crystal & space group & case & theory & remark & result \\
\hline
monoclinic ordered W$_{0.5}$Mo$_{0.5}$S$_{1.75}$Se$_{0.25}$ & Cm & - & PBE+D3(BJ) & - & calculated widest DOS gap near the Fermi level E$_{F}$ 0.798 eV; calculated gap between the highest occupied and lowest unoccupied levels 0.798 eV \\
monoclinic Fe$_{2}$InSb & P2$_{1}$ & - & DFT (PBE) & - & magnetic moment 0.76 μ_B/atom \\
monoclinic GaNbO$_{4}$ (gallium niobate) & C2/m & (001) facet, 18.9 Å thin film & HSE06@PBE & - & calculated E$_{g}$^dir 5.573 eV \\
Ti4Co7Ge6 & Im-3m & Pt substituting for Co (6-fold site), 1 in 14 & DFT-LDA & doubtful & electronic density of states near the Fermi level (within about 0.4 eV) 0.675 states/eV per atom \\
(100)-oriented tetragonal SrPbZrTiO$_{6}$ surface & I-4 & 5.7 Å thin film & r2SCAN meta-GGA & - & EA 1.35 eV \\
(100)-oriented orthorhombic Mg$_{2}$Hg surface & Pnma & 9.2 Å thin film & DFT (PBEsol) & - & electron work function 3.58 eV \\
InGaAsSb & R3m & (11-20) surface, 4.4 Å film & DFT-LDA & - & ionization potential 5.07 eV \\
InGa3Sb4 & P-43m & - & DFT-LDA & - & enthalpy of formation -0.12 eV per atom \\
orthorhombic ordered Ba$_{0.5}$Sr$_{0.5}$Zr$_{0.5}$Ti$_{0.5}$O$_{3}$ & Pmmm & - & DFT (PBEsol) & - & calculated E$_{gap}$ 2.26 eV \\
hexagonal MgYTl & P-62m & aluminum-for-magnesium substitution, 11.1% Al substitution & DFT (PBE) & doubtful & electronic density of states near the Fermi level (within about 0.4 eV) 0.395 states/eV per atom \\
rhombohedral ordered Ge$_{0.4}$Si$_{0.6}$ & R3m & neutral silicon-on-germanium antisite (next to 4 Ge), supercell of 40 atoms & DFT (PBE) & - & average outward relaxation of the first-neighbor shell around the defect -0.039 Å; largest displacement magnitude among host-lattice atoms 0.049 Å \\
(100)-oriented tetragonal RuNi$_{2}$Si$_{6}$ surface & I4/mmm & 5.8 Å thin film & PET-OMat-S (machine-learned potential) & - & E$_{surf}$ 1.33 J m⁻² \\